Simulation summary

formula	symmetry	case	theory	remark	result
amorphous multicomponent oxide with In, Ga and Zn cations in a mole ratio of 1:2:1	-	O atom (neighbours Zn at 1.94 Å (which has 4 O), Ga at 1.98 Å (5 O), Zn at 2.08 Å (4 O), Ga at 2.15 Å (5 O); 2.52 Å from the defect) at an O vacancy (charge +2; the missing O was bonded to 1 In and 2 Zn; nearest metals Zn at 2.0 Å, In at 2.0 Å, Zn at 2.1 Å, Ga at 3.5 Å and In at 3.7 Å)	HSE06 ΔSCF on r2SCAN geometries	not checked against measurements; a learned potential made the glass; includes a lasting rearrangement of the glass; without the cell's charged background, about 0.2 eV higher per unit of positive charge	ΔBE(O 1s) relative to the O mean in the defect-free film 0.38 eV
clean GaN(10-10) slab	-	O atom (bonded to O, and to N of the surface) of intact adsorbed O2, adsorbate coverage of 1.01 per nm²	HSE06 ΔSCF on r2SCAN+rVV10 geometries	not checked against measurements; less sure, as electrons probably drifted into a level that the hole pulls down	ΔEB(O 1s) relative to O bound to 2 H in H2O(g) -1.96 eV
α-cristobalite SiO2(101) with 4.9 single silanols per nm²	-	O atom (in C4H10AlO3; bonded to O and C) of the adsorbed product of the step O-AlEt2* + O3 → O-AlEt(OOOEt)* (earlier: AlEt3 monomer binds at O-H and loses Et as C2H6), coverage 0.61 per nm²	HSE06 ΔSCF on r2SCAN+rVV10 geometries	not checked against measurements; the product may have lower forms	O 1s binding energy shift relative to O bonded to O in gas-phase O3 -2.91 eV
SiO2 on Si(110)	-	O atom (bonded to 2 Si at 1.60 to 1.72 Å with an angle of 138°; 3.4 Å from the defect's centre; 0.1 Å into the amorphous SiO2 from the interface) at interstitial H (charge -1; 2.6 Å into the Si from the interface) in a stack	HSE06 ΔSCF	atoms' shifts narrowly missed their lab check; one small model of the interface	O 1s binding energy shift with respect to the same atom without the defect -1.22 eV
amorphous Al2O3 on amorphous InGaZn4O7	-	O atom (bonded to 1 O at 1.45 Å, 1 Zn at 2.06 Å and 2 In at 2.24 to 2.27 Å; 3.5 Å from the defect's centre; 5.2 Å into the amorphous InGaZn4O7 from the interface) at interstitial O (charge 0; 2.5 Å into the amorphous InGaZn4O7 from the interface) in a stack	HSE06 ΔSCF	atoms' shifts narrowly missed their lab check; one small model of the interface; includes a wider rearrangement of the stack; atoms move off their sites	O 1s binding energy shift with respect to the same atom without the defect 3.00 eV
MgO	-	vacancy-Ga pair (V_O–Ga_Mg), charge +1, atom: O with 5 Mg at 2.09 to 2.12 Å and 1 Ga at 2.13 Å, 2.1 Å from the defect	PBEsol ΔSCF on r2SCAN geometries	such values missed their lab check	O 1s XPS chemical shift relative to the defect-free host 0.31 eV
amorphous InGaZnO4 capped with amorphous Al2O3	-	O atom (bonded to 4 Al at 1.84 to 2.15 Å; 2.8 Å from the defect's centre; 3.2 Å into the amorphous Al2O3 from the interface) at In on Al's site (charge 0; 1.4 Å into the amorphous Al2O3 from the interface) in a stack	r2SCAN ΔSCF on HSE06 geometries	atoms' shifts narrowly missed their lab check; one small model of the interface; includes a wider rearrangement of the stack; atoms move off their sites	O 1s chemical shift from the average binding energy in the bulk-like region of the amorphous Al2O3 in the absence of the defect 0.58 eV
amorphous SiO2 capped with amorphous Al2O3	-	O atom (bonded to 2 Si at 1.69 to 1.73 Å and 1 Al at 1.92 Å; 5.0 Å from the defect's centre; 2.6 Å into the amorphous SiO2 from the interface) at an O vacancy (charge +2; 0.5 Å into the amorphous Al2O3 from the interface) in a stack	r2SCAN ΔSCF on HSE06 geometries	atoms' shifts narrowly missed their lab check; one small model of the interface; includes a wider rearrangement of the stack; includes this model's interface dipole	O 1s chemical shift from the average binding energy in the bulk-like region of the amorphous Al2O3 in the absence of the defect 2.87 eV
amorphous multicomponent oxide with In, Ga and Zn cations in a mole ratio of 3:2:1	-	O atom (neighbours Ga at 1.95 Å (which has 4 O), Zn at 2.04 Å (4 O), In at 2.20 Å (5 O), In at 2.29 Å (7 O); 2.91 Å from the defect) at an O vacancy holding one H (charge -1; as H on metal; the missing O was bonded to 1 In, 1 Ga and 2 Zn; nearest metals Ga at 1.8 Å, Zn at 1.8 Å, In at 2.4 Å, Zn at 2.4 Å and Ga at 2.6 Å)	HSE06 ΔSCF on r2SCAN geometries	not checked against measurements; a learned potential made the glass; it may ionize in a larger cell; metals trap two of the electrons, and in HSE06 such forms are almost never as stable as charge +1; without the cell's charged background, about 0.2 eV higher per unit of positive charge	ΔBE(O 1s) relative to the O mean in the defect-free film 0.07 eV
amorphous HfO2 on amorphous InGaZnO4	-	O atom (bonded to 2 Ga at 1.81 to 1.82 Å with an angle of 110°; 3.7 Å from the defect's centre; 4.4 Å into the amorphous InGaZnO4 from the interface) at a Ga vacancy with added 2 H (charge -1; 4.0 Å into the amorphous InGaZnO4 from the interface) in a stack	r2SCAN ΔSCF on HSE06 geometries	atoms' shifts narrowly missed their lab check; one small model of the interface; includes a wider rearrangement of the stack; the passivant doesn't stay bonded at the defect	O 1s binding energy shift with respect to the same atom without the defect -0.72 eV
hydroxylated hexagonal La2O3(0001), with 10.0 OH per nm²	-	surface O atom (bonded to 3 La, and to Mo of the adsorbate; 0.3 Å below the adsorbate-free surface's top heavy atom) beside intact adsorbed MoF6, coverage 0.83 per nm²	r2SCAN ΔSCF on r2SCAN+rVV10 geometries	its lab check passed, but had no case like this; one of several forms of this termination; the surface is metastable, as it has a lower form; the substrate's O line converged slowly; a bond of the surface opens; a little less sure, as it converged slowly	O 1s core-level shift with respect to the substrate line 3.17 eV; final-state contribution to the O 1s core-level shift relative to the substrate peak 0.26 eV
amorphous ternary oxide containing indium and gallium in a mole ratio of 1 to 1	-	O atom (neighbours Ga at 1.82 Å (which has 4 O), Ga at 1.84 Å (4 O), In at 2.24 Å (6 O); 1.98 Å from the defect) at an O vacancy (charge +2; the missing O was bonded to 1 In and 2 Ga; nearest metals Ga at 2.2 Å, Ga at 2.3 Å, In at 2.5 Å, Ga at 2.8 Å and Ga at 3.6 Å)	LAK ΔSCF on r2SCAN geometries	not checked against measurements; a learned potential made the glass; without the cell's charged background, about 0.2 eV higher per unit of positive charge	ΔBE(O 1s) relative to the O mean in the defect-free film 1.26 eV
amorphous SiO2 capped with amorphous HfO2	-	O atom (bonded to 4 Hf at 2.03 to 2.69 Å; 4.5 Å from the defect's centre; 5.3 Å into the amorphous HfO2 from the interface) at interstitial H (charge -1; 2.9 Å into the amorphous HfO2 from the interface) in a stack	HSE06 ΔSCF	atoms' shifts narrowly missed their lab check; one small model of the interface; includes a wider rearrangement of the stack	O 1s binding energy shift with respect to the same atom without the defect -0.60 eV
amorphous In-Ga-Zn oxide (In:Ga:Zn = 1:3:2)	-	O atom (neighbours Ga at 1.90 Å (which has 4 O), Zn at 2.10 Å (4 O), In at 2.22 Å (5 O), In at 2.26 Å (6 O); 2.76 Å from the defect) at an O vacancy (charge +2; the missing O was bonded to 2 In, 1 Ga and 1 Zn; nearest metals Zn at 2.2 Å, In at 2.3 Å, In at 2.3 Å, Ga at 2.9 Å and Ga at 3.2 Å)	HSE06 ΔSCF on r2SCAN geometries	not checked against measurements; a learned potential made the glass; without the cell's charged background, about 0.2 eV higher per unit of positive charge	ΔBE(O 1s) relative to the O mean in the defect-free film 0.10 eV
amorphous In2O3 capped with amorphous HfO2	-	O atom (bonded to 4 In at 2.08 to 2.21 Å; 2.0 Å from the defect's centre; 3.8 Å into the amorphous In2O3 from the interface) at an O vacancy (charge +2; 2.6 Å into the amorphous In2O3 from the interface) in a stack	HSE06 ΔSCF	atoms' shifts narrowly missed their lab check; one small model of the interface; includes a wider rearrangement of the stack	O 1s binding energy shift with respect to the same atom without the defect 0.94 eV
clean W(110)	-	O atom (in C11H10Co2O5; bonded to C, and to 3 W of the surface) of the adsorbed product of the step CCTBA → CO* + C11H10Co2O5* (CCTBA dissociates at its Co-C bond), adsorbate coverage of 0.88 per nm²	PBEsol ΔSCF on r2SCAN+rVV10 geometries	not checked against measurements; the product may have lower forms	ΔEB(O 1s) + Φ(adsorbate-free surface), relative to gaseous Co2(CO)6(HC≡CtBu), O bonded to C -2.32 eV
amorphous ternary oxide containing indium and zinc in a mole ratio of 2 to 1	-	O atom (neighbours Zn at 1.95 Å (which has 5 O), In at 2.10 Å (6 O), In at 2.20 Å (5 O), In at 2.36 Å (6 O); 2.47 Å from the defect) at interstitial H (charge -1; as H on metal; nearest metals Zn at 2.0 Å, In at 2.0 Å, Zn at 2.0 Å, Zn at 2.3 Å and Zn at 3.1 Å)	r2SCAN ΔSCF	not checked against measurements; a learned potential made the glass; it may ionize in a larger cell; usually not the lowest form at this charge; without the cell's charged background, about 0.2 eV higher per unit of positive charge	ΔBE(O 1s) relative to the O mean in the defect-free film -0.51 eV
amorphous ternary oxide containing indium and gallium in a mole ratio of 3 to 1	-	O atom (neighbours Ga at 1.94 Å (which has 5 O), In at 2.05 Å (6 O), In at 2.09 Å (6 O)), defect-free, melt-quenched sample 7	r2SCAN ΔSCF	not checked against measurements; a learned potential made the glass	ΔBE(O 1s) relative to the O mean in the defect-free film -0.29 eV
clean (0001) surface of β-Si3N4	-	O atom (bonded to N, and to Si of the surface) of intact adsorbed N2O, adsorbate coverage of 0.67 per nm²	r2SCAN ΔSCF on r2SCAN+rVV10 geometries	not checked against measurements; the surface is metastable, as it has a lower form; less sure, as electrons probably drifted into a level that the hole pulls down	chemical shift ΔEb of the oxygen 1s binding energy relative to oxygen bonded to nitrogen in N2O vapour -3.09 eV; final-state contribution to the O 1s core-level shift relative to O bonded to N in gas-phase N2O -2.80 eV
Mo(110)/amorphous SiO2/Mo(110) with an excess of 1.8 O atoms nm⁻²	-	O atom (bonded to 2 Mo at 1.97 to 2.08 Å and 1 La at 2.21 Å; bonded to the added La; 1.3 Å outside the electrode's outer plane) at La on Mo's site (1.6 Å into the amorphous SiO2 from the electrode's outer plane) in a stack	r2SCAN ΔSCF	atoms' shifts narrowly missed their lab check; one small model of the interface; the stack has a lower, rebuilt form; includes a wider rearrangement of the stack; atoms move off their sites	O 1s binding energy shift with respect to the same atom without the defect -0.13 eV
amorphous HfO2 sandwiched between Ti3AlC(001) electrodes	-	O atom (bonded to 4 Hf at 2.02 to 2.56 Å; 3.6 Å from the defect's centre; 3.3 Å into the amorphous HfO2 from the electrode's outer plane) at an O vacancy (3.8 Å into the amorphous HfO2 from the electrode's outer plane) in a stack	PBEsol ΔSCF on r2SCAN geometries	atoms' shifts narrowly missed their lab check; one small model of the interface; the stack's own moments are left out	O 1s binding energy shift with respect to the same atom without the defect -0.09 eV; O 1s chemical shift due to initial-state effects, relative to the same atom in the defect-free system -0.05 eV; O 1s chemical shift due to final-state effects, relative to the same atom in the defect-free system -0.04 eV
amorphous multicomponent oxide with In, Ga and Zn cations in a mole ratio of 4:1:1	-	O atom (neighbours In at 2.19 Å (which has 5 O), In at 2.25 Å (5 O), In at 2.29 Å (5 O), In at 2.32 Å (6 O); 1.68 Å from the defect) at an O vacancy (charge +2; the missing O was bonded to 4 In; nearest metals In at 2.0 Å, In at 2.3 Å, In at 2.5 Å, In at 2.6 Å and In at 3.1 Å)	LAK ΔSCF on r2SCAN geometries	not checked against measurements; a learned potential made the glass; includes a lasting rearrangement of the glass; without the cell's charged background, about 0.2 eV higher per unit of positive charge	ΔBE(O 1s) relative to the O mean in the defect-free film 0.13 eV
molybdenite (MoS2)	P63/mmc	W-O pair (W_Mo–O_S), 2H polytype, at the measured lattice, charge 0, atom: O with 1 W at 2.05 Å and 2 Mo at 2.08 Å, part of the defect	HSE06 ΔSCF on r2SCAN geometries	such values missed their lab check	ΔEB(O 1s) relative to O_S (q = 0) 0.13 eV
amorphous In-Ga oxide (In:Ga = 1:2)	-	O atom (neighbours Ga at 1.82 Å (which has 5 O), Ga at 1.89 Å (5 O), Ga at 2.04 Å (5 O)), defect-free, quenched sample 3	LAK ΔSCF on r2SCAN geometries	not checked against measurements; a learned potential made the glass	ΔBE(O 1s) relative to the O mean in the defect-free film -0.19 eV
Al2O3 on Si(001)	-	O atom (bonded to 2 Si at 1.72 to 1.75 Å and 1 Al at 1.99 Å; 5.5 Å from the defect's centre; 0.1 Å into the amorphous Al2O3 from the interface) at interstitial H (charge +1; 1.5 Å into the amorphous Al2O3 from the interface) in a stack	HSE06 ΔSCF	atoms' shifts narrowly missed their lab check; one small model of the interface	O 1s chemical shift from the average binding energy in the bulk-like region of the amorphous Al2O3 in the absence of the defect 1.17 eV
TiN(001)/a-SiO2/TiN(001) MIM structure with 1.7 added oxygen atoms per nm²	-	O atom (bonded to 1 Si at 1.61 Å and 1 Ti at 1.89 Å with an angle of 116°; 4.2 Å from the defect's centre; 1.9 Å into the amorphous SiO2 from the electrode's outer plane) at La on Si's site (2.9 Å into the amorphous SiO2 from the electrode's outer plane) in a stack	r2SCAN ΔSCF	atoms' shifts narrowly missed their lab check; one small model of the interface; atoms move off their sites	O 1s binding energy shift with respect to the same atom without the defect -2.70 eV
amorphous ternary oxide containing indium and gallium in a mole ratio of 2 to 1	-	O atom (neighbours Ga at 1.97 Å (which has 6 O), In at 2.06 Å (5 O), In at 2.22 Å (6 O), Ga at 2.30 Å (5 O); 2.05 Å from the defect) at an O vacancy (charge +2; the missing O was bonded to 2 In and 1 Ga; nearest metals In at 2.2 Å, In at 2.2 Å, Ga at 2.9 Å, In at 3.1 Å and Ga at 3.2 Å)	r2SCAN ΔSCF	not checked against measurements; a learned potential made the glass; without the cell's charged background, about 0.2 eV higher per unit of positive charge	ΔBE(O 1s) relative to the O mean in the defect-free film -0.03 eV
OH- and H-passivated Ge(100)-2×1 (one of each per dimer, OH lining one side of the row and H the other)	-	O atom (in C5H2F6O2; bonded to H and C; accepting an H bond from O, donating an H bond to O) of reacted hexafluoroacetylacetone (enol) (turned into C5H3F6O3 (with OH from the slab, on Ge)), adsorbate coverage of 0.78 per nm²	HSE06 ΔSCF on r2SCAN+rVV10 geometries	not checked against measurements; other products may be lower	core-level O 1s binding-energy shift relative to O bonded to H and C in gaseous Hhfac -2.10 eV
amorphous ternary oxide containing indium and zinc in a mole ratio of 1 to 5	-	hydroxyl's O at an O vacancy holding two H (charge +2)	r2SCAN ΔSCF	a learned potential made the glass; without the cell's charged background, about 0.2 eV higher per unit of positive charge; some sites include a lasting rearrangement of the glass	mean O 1s binding energy of 6 sites minus that of all O atoms in the defect-free film 1.55 eV; ΔBE(O 1s) relative to the O mean in the defect-free film (min of 6 sites) 0.83 eV; O 1s binding energy minus its mean over O atoms in the defect-free film, highest of 6 sites 2.10 eV
monoclinic HfO2(010) between Pt(111) electrodes	-	O atom (bonded to 3 Hf at 2.03 to 2.16 Å; 0.5 Å from the defect's centre; 3.7 Å into the monoclinic HfO2(010) from the electrode's outer plane) at an O vacancy (4.1 Å into the monoclinic HfO2(010) from the electrode's outer plane) in a stack	PBEsol ΔSCF on r2SCAN geometries	atoms' shifts narrowly missed their lab check; one small model of the interface; atoms move off their sites; the defect has rebonded away from its first site; the shift's zero is unsure by a few tenths of an eV	ΔEB(O 1s) with respect to the mean EB 3 to 5.5 Å from the metal in monoclinic HfO2(010) without the defect 0.07 eV; initial-state contribution to the O 1s core-level shift relative to the average line 3 to 5.5 Å from the metal in defect-free monoclinic HfO2(010) 0.14 eV; O 1s ΔBE, final-state part (ref. mean line 3–5.5 Å from the metal in defect-free m-HfO2(010)) -0.07 eV
monoclinic HfO2	-	S-on-O substitution, charge +4, on the O site with 3 Hf at 2.04 to 2.14 Å, atom: O with 1 S at 1.63 Å and 3 Hf at 2.21 to 2.40 Å, 1.6 Å from the defect	HSE06 ΔSCF on r2SCAN geometries	such values missed their lab check; metastable, as the same atoms form a lower defect	O 1s core-level shift relative to the same site in the perfect crystal 3.44 eV; O 1s core-level binding energy shift relative to the average over O sites in the perfect crystal 3.18 eV
Mo(110), with half a layer of O in threefold hollows (2×1)	-	O atom (bonded to S, and to Mo of the surface) of intact adsorbed MeSO3H, coverage 0.89 per nm²	PBEsol ΔSCF on r2SCAN+rVV10 geometries	not checked against measurements; at best metastable, as a reacted form is lower	core-level O 1s binding-energy shift (relative to O bonded to S in gaseous MeSO3H, 1.43 Å from its heavy neighbour, after adding the adsorbate-free surface's work function) -1.14 eV